Within r2SCAN+U, Ba2 Mn1 O6 Sb1 (space group R3̄m) is found to have a magnetic moment of 0.00 Bohr magnetons per atom.
Within GGA-PBE, Cs1 Ga1 Se2 (space group I4̄) is found to have a magnetic moment of 0.00 Bohr magnetons per atom.
In2 Na1 Rb1 Te4 (space group Pc) was studied in r2SCAN meta-GGA, where its magnetic moment equals 0.00 Bohr magnetons per atom.
YO(OH) (space group Cmc21) was studied in r2SCAN+rVV10, where its magnetic moment equals 0.00 Bohr magnetons per atom.